- Ta (Im-3m), randomly placed Ir atoms on Ta sites, 3.0 per 100 lattice sites: LDA on PBEsol geometries density of states at the Fermi level 1.1 states/(eV atom)
- RuAl (ruthenium aluminide) (Pm-3m, no. 221), randomly placed Zn atoms on Ru sites, 11.8 defects per 100 lattice sites, i.e. 24% of the Ru sublattice: r2SCAN on PBEsol geometries density of states at the Fermi level 0.27 states/(eV atom)